atomic Cl on the Pd(100) surface, 1.6 Cl atoms/nm², most stable site by rev-vdW-DF2 => vertical offset of Cl above the highest atoms of the clean substrate 1.54 angstrom, closest chlorine–palladium contact distance 2.52 angstrom, Bader charge on Cl -0.35 e
NiSi(111) slab with one Cl atom substituted at the Ni site 0.5 Å below its Ni/Si-terminated surface, c > a > b cell setting, Cl does not stay on the site when relaxed by rev-vdW-DF2 (remark: metastable, as the impurity lies lower away from the site) => vertical offset of Cl above the highest atoms of the clean substrate 1.03 angstrom, off-center displacement of Cl 2.22 angstrom, closest chlorine–silicon contact distance 2.16 angstrom, Bader charge on Cl -0.72 e, Δr$_{max}$ (host atoms) 1.04 angstrom
Cl in place of one Si atom 4.5 Å below the Si-terminated hexagonal MoSi2(10-11) surface by rev-vdW-DF2 => vertical offset of Cl above the highest atoms of the clean substrate -4.37 angstrom, off-center displacement of Cl 0.29 angstrom, closest chlorine–molybdenum contact distance 2.43 angstrom, closest chlorine–silicon contact distance 2.63 angstrom, Bader charge on Cl -0.67 e, Δr$_{max}$ (host atoms) 0.42 angstrom